Calculations on P substituting for O (4-fold site) in SrNbO3 (space group C2/m, #12) (1/18 substitution) with DFT (LDA) yield a cell parameter a of 7.952 Å, a b of 8.307 Å, a c lattice constant of 3.978 Å, a mean dopant-site bond length (CN = 2) of 2.258 Å and a ΔV_atom/V_atom of 4.621 %.

Calculations on In3Al2P5 (space group Cm) with DFT-PBEsol (remark: doubtful) yield an electron effective mass of 0.37 m_e.